DFT-HSE06 gives Cd2PbSe3 (I-4m2) a computed lowest direct band-gap energy E_dir of 1.602 eV.

DFT-PBE gives HgCdTe2 (R3m) a volume per atom of 36.3 Å^3/atom.

rigid-ion Morse (force field) predicts that Mg2ZnO3 (P-3m1) ((0001) biaxial strain, ε∥ = +2%, ε⊥ = 0) (remark: without LO-TO splitting) has a top zone-centre optical mode of 679 cm^-1.

PET-MAD-S 1.6 (machine-learned potential) predicts that TlInN2 (P3m1) has a C44 of 37.21 GPa.